- Cu4TiTe4 (space group I-42m, tetragonal): HSE06 theoretical minimum vertical gap between the valence and conduction bands 1.84 eV